Calculated properties

At the r²SCAN+rVV10 level, the (103) facet of PrNi2Sn2 intermetallic (space group I4/mmm) (spin polarisation off) shows a work function of 4.16 eV. At the DFT-r2SCAN level, the (001) facet of La3ZnO (lanthanum zinc oxide) (space group Cmcm) shows a work function of 2.47 eV. According to r²SCAN+rVV10, the (11-2) facet of HgIn6Te4 (mercury indium telluride) (space group P-1) has a work function of 4.10 eV. At the DFT-r2SCAN level, the (0001) surface of TlHfTe2 (space group P-3m1) shows a work function of 2.77 eV. According to DFT-r2SCAN, A15 Mo3Ir(310) surface has a work function of 4.40 eV. According to DFT-r2SCAN, the (01-15) surface of Fe3Ni2 (space group R-3m) has a work function of 4.77 eV. According to DFT-r2SCAN, the (123) facet of Tb6RhCd5 intermetallic (space group Immm) has a work function of 3.59 eV. At the DFT-r2SCAN level, the (0001) facet of RbAlP (rubidium aluminum phosphide) (space group P63/mmc) shows a work function of 2.60 eV.